First-principles data

crystal  case  theory  remark  γ_surf (mean of both faces) [J/m^2]  ΔE vs. bulk monoclinic (P21/c) [meV per cation]  E(parent bulk) − E(monoclinic P21/c bulk) [meV per cation]  absolute difference in E_vac between the top and bottom surfaces [eV]
a free-standing (211) film of 5 cation layers cut from antipolar orthorhombic (Pbca) Hf0.5Zr0.5O2  indexed on a 10.0 × 5.2 × 5.1 Å cell, Hf and Zr in alternate planes, in-plane lattice relaxed, with areas as cut, bare  r2SCAN+rVV10  not checked against measurements  1.51  447.2  21.6  0.06